First-principles data

Formula; Space group; Case; lab value; Method; Remark; Result
Mg2SiO4; Fddd; In_Si center, 1 out of 4; undoped Mg2SiO4 (forsterite, Pnma): band gap 7.8 eV; HSEsol; doubtful: the run may have ended in a false, metastable or unconverged electronic or spin state; "theoretical widest gap in the density of states around EF 4.439 eV; theoretical gap between the highest occupied and lowest unoccupied levels 0.000 eV; largest on-site spin moment 0.181 μ_B"
Ba5B4O10F2; C2/c; Ge_B center (site 2 of 2), 1 out of 8; -; v2-sregTM; -; "theoretical widest gap in the density of states around EF 2.247 eV; theoretical gap between the highest occupied and lowest unoccupied levels 1.026 eV"
ZnO; P3m1; neutral v_Zn center (site 1 of 6), 36-atom supercell; undoped ZnO (wurtzite, P63mc): band gap 3.4 eV (300 K); HSE06 hybrid DFT; doubtful: the moment doesn't fit the electron count, so bands are partly filled on this k-mesh; "theoretical widest gap in the density of states around EF 1.746 eV; theoretical gap between the highest occupied and lowest unoccupied levels 0.000 eV; M_tot per cell 1.012 μ_B; largest on-site spin moment 0.366 μ_B"
ZnMg5O6; P4/mmm; Cd_Zn center, 1 out of 4; -; r2SCAN+D4; -; "theoretical widest gap in the density of states around EF 2.895 eV; theoretical gap between the highest occupied and lowest unoccupied levels 2.895 eV"